{"compound": "tetragonal Ca4GeP4", "space_group": "P42/nmc", "system": "free carriers (electrons)", "method": "HSE06 + spin-orbit coupling", "absolute Seebeck coefficient S(T = 600 K) at doping level N = 1e+18 cm⁻³ [μV K⁻¹]": -496, "absolute Seebeck coefficient S(T = 600 K) at doping level N = 1e+19 cm⁻³ [μV K⁻¹]": -301, "absolute Seebeck coefficient S(T = 600 K) at doping level N = 1e+20 cm⁻³ [μV K⁻¹]": -126}
{"compound": "tetragonal MgGeP2", "space_group": "P-4m2", "system": "free carriers (electrons)", "method": "HSE06 + spin-orbit coupling", "absolute Seebeck coefficient S(T = 600 K) at doping level N = 1e+18 cm⁻³ [μV K⁻¹]": -477, "absolute Seebeck coefficient S(T = 600 K) at doping level N = 1e+19 cm⁻³ [μV K⁻¹]": -283, "absolute Seebeck coefficient S(T = 600 K) at doping level N = 1e+20 cm⁻³ [μV K⁻¹]": -118}
{"compound": "tetragonal LiIrSn4", "space_group": "I4/mcm", "system": "p-type carriers", "method": "HSE06 + spin-orbit coupling", "absolute Seebeck coefficient S(T = 600 K) at doping level N = 1e+18 cm⁻³ [μV K⁻¹]": -19, "absolute Seebeck coefficient S(T = 600 K) at doping level N = 1e+19 cm⁻³ [μV K⁻¹]": -19, "absolute Seebeck coefficient S(T = 600 K) at doping level N = 1e+20 cm⁻³ [μV K⁻¹]": -14, "absolute Seebeck coefficient S(T = 600 K) at doping level N = 1e+21 cm⁻³ [μV K⁻¹]": 28}
{"compound": "monoclinic Sr2SiS4", "space_group": "P21/m", "system": "free carriers (electrons)", "method": "HSE06 + spin-orbit coupling", "absolute Seebeck coefficient S(T = 600 K) at doping level N = 1e+18 cm⁻³ [μV K⁻¹]": -576, "absolute Seebeck coefficient S(T = 600 K) at doping level N = 1e+19 cm⁻³ [μV K⁻¹]": -378, "absolute Seebeck coefficient S(T = 600 K) at doping level N = 1e+20 cm⁻³ [μV K⁻¹]": -192, "absolute Seebeck coefficient S(T = 600 K) at doping level N = 1e+21 cm⁻³ [μV K⁻¹]": -67}
{"compound": "monoclinic Sr2B2O5", "space_group": "P21/c", "system": "free carriers (electrons)", "method": "r2SCAN + spin-orbit coupling", "absolute Seebeck coefficient S(T = 600 K) at doping level N = 1e+18 cm⁻³ [μV K⁻¹]": -496, "absolute Seebeck coefficient S(T = 600 K) at doping level N = 1e+19 cm⁻³ [μV K⁻¹]": -300, "absolute Seebeck coefficient S(T = 600 K) at doping level N = 1e+20 cm⁻³ [μV K⁻¹]": -126}
{"compound": "rhombohedral CaGa2As2", "space_group": "R-3m", "system": "free carriers (electrons)", "method": "r2SCAN + spin-orbit coupling", "remark": "The undoped crystal's own electrons and holes change the coefficient by 10 μV/K or more up to 10¹⁸ per cm³ at 300 K, up to 10¹⁹ at 600 K and up to 10¹⁹ at 900 K, and the second set's often at heavier doping and lower temperature too. Those values hang on the gap, and on giving electrons and holes the same relaxation time. r2SCAN usually makes a gap too narrow. HSE06 gives these bands a gap of 0.38 eV", "absolute Seebeck coefficient S(T = 600 K) at doping level N = 1e+18 cm⁻³ [μV K⁻¹]": -37, "absolute Seebeck coefficient S(T = 600 K) at doping level N = 1e+19 cm⁻³ [μV K⁻¹]": -264, "absolute Seebeck coefficient S(T = 600 K) at doping level N = 1e+20 cm⁻³ [μV K⁻¹]": -162, "absolute Seebeck coefficient S(T = 600 K) at doping level N = 1e+21 cm⁻³ [μV K⁻¹]": -77}
{"compound": "Ba3Al2P4", "space_group": "Pnma", "system": "electrons", "method": "HSE06 + spin-orbit coupling", "absolute Seebeck coefficient S(T = 600 K) at doping level N = 1e+18 cm⁻³ [μV K⁻¹]": -671, "absolute Seebeck coefficient S(T = 600 K) at doping level N = 1e+19 cm⁻³ [μV K⁻¹]": -474, "absolute Seebeck coefficient S(T = 600 K) at doping level N = 1e+20 cm⁻³ [μV K⁻¹]": -283, "absolute Seebeck coefficient S(T = 600 K) at doping level N = 1e+21 cm⁻³ [μV K⁻¹]": -113}
{"compound": "BaPd(PO4)2", "space_group": "C2/m", "system": "holes", "method": "HSE06 + spin-orbit coupling", "absolute Seebeck coefficient S(T = 600 K) at doping level N = 1e+18 cm⁻³ [μV K⁻¹]": 754, "absolute Seebeck coefficient S(T = 600 K) at doping level N = 1e+19 cm⁻³ [μV K⁻¹]": 555, "absolute Seebeck coefficient S(T = 600 K) at doping level N = 1e+20 cm⁻³ [μV K⁻¹]": 356, "absolute Seebeck coefficient S(T = 600 K) at doping level N = 1e+21 cm⁻³ [μV K⁻¹]": 155}
{"compound": "tetragonal BaDy2PdO5", "space_group": "P4/mbm", "system": "p-type carriers", "method": "r2SCAN + spin-orbit coupling", "absolute Seebeck coefficient S(T = 600 K) at doping level N = 1e+18 cm⁻³ [μV K⁻¹]": 833, "absolute Seebeck coefficient S(T = 600 K) at doping level N = 1e+19 cm⁻³ [μV K⁻¹]": 634, "absolute Seebeck coefficient S(T = 600 K) at doping level N = 1e+20 cm⁻³ [μV K⁻¹]": 436, "absolute Seebeck coefficient S(T = 600 K) at doping level N = 1e+21 cm⁻³ [μV K⁻¹]": 240}
{"compound": "6H-ZnSe", "system": "p-type carriers", "method": "r2SCAN + spin-orbit coupling", "absolute Seebeck coefficient S(T = 600 K) at doping level N = 1e+18 cm⁻³ [μV K⁻¹]": 589, "absolute Seebeck coefficient S(T = 600 K) at doping level N = 1e+19 cm⁻³ [μV K⁻¹]": 391, "absolute Seebeck coefficient S(T = 600 K) at doping level N = 1e+20 cm⁻³ [μV K⁻¹]": 202, "absolute Seebeck coefficient S(T = 600 K) at doping level N = 1e+21 cm⁻³ [μV K⁻¹]": 77}
{"compound": "rhombohedral PbSb2Te4", "space_group": "R-3m", "system": "p-type carriers", "method": "r2SCAN + spin-orbit coupling", "remark": "The undoped crystal's own electrons and holes change the coefficient by 10 μV/K or more up to 10¹⁸ per cm³ at 300 K, up to 10¹⁹ at 600 K and up to 10²⁰ at 900 K, and the second set's often at heavier doping and lower temperature too. Those values hang on the gap, and on giving electrons and holes the same relaxation time. r2SCAN usually makes a gap too narrow. HSE06 gives these bands a gap of 0.12 eV", "absolute Seebeck coefficient S(T = 600 K) at doping level N = 1e+18 cm⁻³ [μV K⁻¹]": 35, "absolute Seebeck coefficient S(T = 600 K) at doping level N = 1e+19 cm⁻³ [μV K⁻¹]": 202, "absolute Seebeck coefficient S(T = 600 K) at doping level N = 1e+20 cm⁻³ [μV K⁻¹]": 179, "absolute Seebeck coefficient S(T = 600 K) at doping level N = 1e+21 cm⁻³ [μV K⁻¹]": 66}
{"compound": "monoclinic Sr6Cu(CN2)2N3", "space_group": "P21/c", "system": "free carriers (electrons)", "method": "HSE06 + spin-orbit coupling", "absolute Seebeck coefficient S(T = 600 K) at doping level N = 1e+18 cm⁻³ [μV K⁻¹]": -622, "absolute Seebeck coefficient S(T = 600 K) at doping level N = 1e+19 cm⁻³ [μV K⁻¹]": -424, "absolute Seebeck coefficient S(T = 600 K) at doping level N = 1e+20 cm⁻³ [μV K⁻¹]": -235, "absolute Seebeck coefficient S(T = 600 K) at doping level N = 1e+21 cm⁻³ [μV K⁻¹]": -86}
{"compound": "monoclinic Sr2Nb2O7", "space_group": "C2/m", "system": "free carriers (electrons)", "method": "r2SCAN + spin-orbit coupling", "absolute Seebeck coefficient S(T = 600 K) at doping level N = 1e+18 cm⁻³ [μV K⁻¹]": -769, "absolute Seebeck coefficient S(T = 600 K) at doping level N = 1e+19 cm⁻³ [μV K⁻¹]": -571, "absolute Seebeck coefficient S(T = 600 K) at doping level N = 1e+20 cm⁻³ [μV K⁻¹]": -372, "absolute Seebeck coefficient S(T = 600 K) at doping level N = 1e+21 cm⁻³ [μV K⁻¹]": -167}
{"compound": "orthorhombic SrCaSi", "space_group": "Pnma", "system": "free carriers (electrons)", "method": "r2SCAN + spin-orbit coupling", "remark": "The undoped crystal's own electrons and holes change the coefficient by 10 μV/K or more up to 10¹⁹ per cm³ at 900 K, and the second set's often at heavier doping and lower temperature too. Those values hang on the gap, and on giving electrons and holes the same relaxation time. r2SCAN usually makes a gap too narrow. HSE06 gives these bands a gap of 0.86 eV", "absolute Seebeck coefficient S(T = 600 K) at doping level N = 1e+18 cm⁻³ [μV K⁻¹]": -457, "absolute Seebeck coefficient S(T = 600 K) at doping level N = 1e+19 cm⁻³ [μV K⁻¹]": -267, "absolute Seebeck coefficient S(T = 600 K) at doping level N = 1e+20 cm⁻³ [μV K⁻¹]": -115, "absolute Seebeck coefficient S(T = 600 K) at doping level N = 1e+21 cm⁻³ [μV K⁻¹]": -78}
{"compound": "cubic Hf3N4", "space_group": "I-43d", "system": "free carriers (electrons)", "method": "r2SCAN + spin-orbit coupling", "absolute Seebeck coefficient S(T = 600 K) at doping level N = 1e+18 cm⁻³ [μV K⁻¹]": -528, "absolute Seebeck coefficient S(T = 600 K) at doping level N = 1e+19 cm⁻³ [μV K⁻¹]": -331, "absolute Seebeck coefficient S(T = 600 K) at doping level N = 1e+20 cm⁻³ [μV K⁻¹]": -150, "absolute Seebeck coefficient S(T = 600 K) at doping level N = 1e+21 cm⁻³ [μV K⁻¹]": -44}
{"compound": "monoclinic Zr3O3N2", "space_group": "Cm", "system": "p-type carriers", "method": "r2SCAN + spin-orbit coupling", "absolute Seebeck coefficient S(T = 600 K) at doping level N = 1e+18 cm⁻³ [μV K⁻¹]": 766, "absolute Seebeck coefficient S(T = 600 K) at doping level N = 1e+19 cm⁻³ [μV K⁻¹]": 568, "absolute Seebeck coefficient S(T = 600 K) at doping level N = 1e+20 cm⁻³ [μV K⁻¹]": 370, "absolute Seebeck coefficient S(T = 600 K) at doping level N = 1e+21 cm⁻³ [μV K⁻¹]": 171}
{"compound": "ZnV2O6", "space_group": "P-1", "system": "holes", "method": "HSE06 + spin-orbit coupling", "absolute Seebeck coefficient S(T = 600 K) at doping level N = 1e+18 cm⁻³ [μV K⁻¹]": 760, "absolute Seebeck coefficient S(T = 600 K) at doping level N = 1e+19 cm⁻³ [μV K⁻¹]": 562, "absolute Seebeck coefficient S(T = 600 K) at doping level N = 1e+20 cm⁻³ [μV K⁻¹]": 365, "absolute Seebeck coefficient S(T = 600 K) at doping level N = 1e+21 cm⁻³ [μV K⁻¹]": 176}
{"compound": "orthorhombic CsH2PO2", "space_group": "Pnma", "system": "free carriers (electrons)", "method": "HSE06 + spin-orbit coupling", "absolute Seebeck coefficient S(T = 600 K) at doping level N = 1e+18 cm⁻³ [μV K⁻¹]": -699, "absolute Seebeck coefficient S(T = 600 K) at doping level N = 1e+19 cm⁻³ [μV K⁻¹]": -501, "absolute Seebeck coefficient S(T = 600 K) at doping level N = 1e+20 cm⁻³ [μV K⁻¹]": -305, "absolute Seebeck coefficient S(T = 600 K) at doping level N = 1e+21 cm⁻³ [μV K⁻¹]": -125}
{"compound": "orthorhombic HgP2", "space_group": "Pna21", "system": "p-type carriers", "method": "r2SCAN + spin-orbit coupling", "absolute Seebeck coefficient S(T = 600 K) at doping level N = 1e+18 cm⁻³ [μV K⁻¹]": 653, "absolute Seebeck coefficient S(T = 600 K) at doping level N = 1e+19 cm⁻³ [μV K⁻¹]": 456, "absolute Seebeck coefficient S(T = 600 K) at doping level N = 1e+20 cm⁻³ [μV K⁻¹]": 269, "absolute Seebeck coefficient S(T = 600 K) at doping level N = 1e+21 cm⁻³ [μV K⁻¹]": 127}
{"compound": "Cd4TeSe3", "space_group": "R3m", "system": "electrons", "method": "r2SCAN + spin-orbit coupling", "remark": "The undoped crystal's own electrons and holes change the coefficient by 10 μV/K or more up to 10¹⁸ per cm³ at 600 K and up to 10¹⁹ at 900 K, and the second set's often at heavier doping and lower temperature too. Those values hang on the gap, and on giving electrons and holes the same relaxation time. r2SCAN usually makes a gap too narrow. HSE06 gives these bands a gap of 0.63 eV", "absolute Seebeck coefficient S(T = 600 K) at doping level N = 1e+18 cm⁻³ [μV K⁻¹]": -222, "absolute Seebeck coefficient S(T = 600 K) at doping level N = 1e+19 cm⁻³ [μV K⁻¹]": -122}
{"compound": "monoclinic BaB2S4", "space_group": "Cc", "system": "p-type carriers", "method": "r2SCAN + spin-orbit coupling", "absolute Seebeck coefficient S(T = 600 K) at doping level N = 1e+18 cm⁻³ [μV K⁻¹]": 780, "absolute Seebeck coefficient S(T = 600 K) at doping level N = 1e+19 cm⁻³ [μV K⁻¹]": 582, "absolute Seebeck coefficient S(T = 600 K) at doping level N = 1e+20 cm⁻³ [μV K⁻¹]": 384, "absolute Seebeck coefficient S(T = 600 K) at doping level N = 1e+21 cm⁻³ [μV K⁻¹]": 189}
{"compound": "Ba2Ta2O7", "space_group": "Cmcm", "system": "electrons", "method": "r2SCAN + spin-orbit coupling", "absolute Seebeck coefficient S(T = 600 K) at doping level N = 1e+18 cm⁻³ [μV K⁻¹]": -664, "absolute Seebeck coefficient S(T = 600 K) at doping level N = 1e+19 cm⁻³ [μV K⁻¹]": -466, "absolute Seebeck coefficient S(T = 600 K) at doping level N = 1e+20 cm⁻³ [μV K⁻¹]": -274, "absolute Seebeck coefficient S(T = 600 K) at doping level N = 1e+21 cm⁻³ [μV K⁻¹]": -119}
{"compound": "Ca2ZnO3", "space_group": "Immm", "system": "holes", "method": "HSE06 + spin-orbit coupling", "absolute Seebeck coefficient S(T = 600 K) at doping level N = 1e+18 cm⁻³ [μV K⁻¹]": 840, "absolute Seebeck coefficient S(T = 600 K) at doping level N = 1e+19 cm⁻³ [μV K⁻¹]": 641, "absolute Seebeck coefficient S(T = 600 K) at doping level N = 1e+20 cm⁻³ [μV K⁻¹]": 443, "absolute Seebeck coefficient S(T = 600 K) at doping level N = 1e+21 cm⁻³ [μV K⁻¹]": 246}
{"compound": "monoclinic In2SiTe6", "space_group": "C2/c", "system": "p-type carriers", "method": "HSE06 + spin-orbit coupling", "absolute Seebeck coefficient S(T = 600 K) at doping level N = 1e+18 cm⁻³ [μV K⁻¹]": 696, "absolute Seebeck coefficient S(T = 600 K) at doping level N = 1e+19 cm⁻³ [μV K⁻¹]": 498, "absolute Seebeck coefficient S(T = 600 K) at doping level N = 1e+20 cm⁻³ [μV K⁻¹]": 300, "absolute Seebeck coefficient S(T = 600 K) at doping level N = 1e+21 cm⁻³ [μV K⁻¹]": 103}
{"compound": "rhombohedral TeSe2", "space_group": "R-3m", "system": "p-type carriers", "method": "HSE06 + spin-orbit coupling", "absolute Seebeck coefficient S(T = 600 K) at doping level N = 1e+18 cm⁻³ [μV K⁻¹]": -18, "absolute Seebeck coefficient S(T = 600 K) at doping level N = 1e+19 cm⁻³ [μV K⁻¹]": 375, "absolute Seebeck coefficient S(T = 600 K) at doping level N = 1e+20 cm⁻³ [μV K⁻¹]": 250, "absolute Seebeck coefficient S(T = 600 K) at doping level N = 1e+21 cm⁻³ [μV K⁻¹]": 80}
{"compound": "hexagonal LiMg(NH3)2(BH4)3", "space_group": "P63/m", "system": "p-type carriers", "method": "HSE06 + spin-orbit coupling", "remark": "The holes are so heavy that they may hop rather than move in bands, which the calculation assumes", "absolute Seebeck coefficient S(T = 600 K) at doping level N = 1e+18 cm⁻³ [μV K⁻¹]": 806, "absolute Seebeck coefficient S(T = 600 K) at doping level N = 1e+19 cm⁻³ [μV K⁻¹]": 608, "absolute Seebeck coefficient S(T = 600 K) at doping level N = 1e+20 cm⁻³ [μV K⁻¹]": 410, "absolute Seebeck coefficient S(T = 600 K) at doping level N = 1e+21 cm⁻³ [μV K⁻¹]": 218}
{"compound": "hexagonal MoTe2", "space_group": "P-6m2", "system": "p-type carriers", "method": "r2SCAN + spin-orbit coupling", "remark": "The undoped crystal's own electrons and holes change the coefficient by 10 μV/K or more up to 10¹⁹ per cm³ at 900 K, and the second set's often at heavier doping and lower temperature too. Those values hang on the gap, and on giving electrons and holes the same relaxation time. r2SCAN usually makes a gap too narrow. HSE06 gives these bands a gap of 1.17 eV", "absolute Seebeck coefficient S(T = 600 K) at doping level N = 1e+18 cm⁻³ [μV K⁻¹]": 679, "absolute Seebeck coefficient S(T = 600 K) at doping level N = 1e+19 cm⁻³ [μV K⁻¹]": 484, "absolute Seebeck coefficient S(T = 600 K) at doping level N = 1e+20 cm⁻³ [μV K⁻¹]": 289, "absolute Seebeck coefficient S(T = 600 K) at doping level N = 1e+21 cm⁻³ [μV K⁻¹]": 121}
{"compound": "hexagonal SrSnSi3O9", "space_group": "P-6c2", "system": "free carriers (electrons)", "method": "HSE06 + spin-orbit coupling", "absolute Seebeck coefficient S(T = 600 K) at doping level N = 1e+18 cm⁻³ [μV K⁻¹]": -493, "absolute Seebeck coefficient S(T = 600 K) at doping level N = 1e+19 cm⁻³ [μV K⁻¹]": -297, "absolute Seebeck coefficient S(T = 600 K) at doping level N = 1e+20 cm⁻³ [μV K⁻¹]": -123}
{"compound": "orthorhombic NbO2I", "space_group": "Pnma", "system": "p-type carriers", "method": "r2SCAN + spin-orbit coupling", "remark": "The undoped crystal's own electrons and holes change the coefficient by 10 μV/K or more up to 10¹⁸ per cm³ at 900 K, and the second set's often at heavier doping and lower temperature too. Those values hang on the gap, and on giving electrons and holes the same relaxation time. r2SCAN usually makes a gap too narrow. HSE06 gives these bands a gap of 1.67 eV", "absolute Seebeck coefficient S(T = 600 K) at doping level N = 1e+18 cm⁻³ [μV K⁻¹]": 682, "absolute Seebeck coefficient S(T = 600 K) at doping level N = 1e+19 cm⁻³ [μV K⁻¹]": 484, "absolute Seebeck coefficient S(T = 600 K) at doping level N = 1e+20 cm⁻³ [μV K⁻¹]": 289, "absolute Seebeck coefficient S(T = 600 K) at doping level N = 1e+21 cm⁻³ [μV K⁻¹]": 115}
{"compound": "trigonal CaBe2As2", "space_group": "P-3m1", "system": "free carriers (electrons)", "method": "r2SCAN + spin-orbit coupling", "remark": "The undoped crystal's own electrons and holes change the coefficient by 10 μV/K or more up to 10¹⁸ per cm³ at 900 K, and the second set's often at heavier doping and lower temperature too. Those values hang on the gap, and on giving electrons and holes the same relaxation time. r2SCAN usually makes a gap too narrow. HSE06 gives these bands a gap of 1.14 eV", "absolute Seebeck coefficient S(T = 600 K) at doping level N = 1e+18 cm⁻³ [μV K⁻¹]": -677, "absolute Seebeck coefficient S(T = 600 K) at doping level N = 1e+19 cm⁻³ [μV K⁻¹]": -480, "absolute Seebeck coefficient S(T = 600 K) at doping level N = 1e+20 cm⁻³ [μV K⁻¹]": -283, "absolute Seebeck coefficient S(T = 600 K) at doping level N = 1e+21 cm⁻³ [μV K⁻¹]": -99}
{"compound": "monoclinic ScNbO4", "space_group": "C2/m", "system": "p-type carriers", "method": "HSE06 + spin-orbit coupling", "remark": "The holes are so heavy that they may hop rather than move in bands, which the calculation assumes", "absolute Seebeck coefficient S(T = 600 K) at doping level N = 1e+18 cm⁻³ [μV K⁻¹]": 861, "absolute Seebeck coefficient S(T = 600 K) at doping level N = 1e+19 cm⁻³ [μV K⁻¹]": 662, "absolute Seebeck coefficient S(T = 600 K) at doping level N = 1e+20 cm⁻³ [μV K⁻¹]": 464, "absolute Seebeck coefficient S(T = 600 K) at doping level N = 1e+21 cm⁻³ [μV K⁻¹]": 263}
{"compound": "orthorhombic Li4GeO4", "space_group": "Cmcm", "system": "p-type carriers", "method": "r2SCAN + spin-orbit coupling", "absolute Seebeck coefficient S(T = 600 K) at doping level N = 1e+18 cm⁻³ [μV K⁻¹]": 840, "absolute Seebeck coefficient S(T = 600 K) at doping level N = 1e+19 cm⁻³ [μV K⁻¹]": 642, "absolute Seebeck coefficient S(T = 600 K) at doping level N = 1e+20 cm⁻³ [μV K⁻¹]": 444, "absolute Seebeck coefficient S(T = 600 K) at doping level N = 1e+21 cm⁻³ [μV K⁻¹]": 252}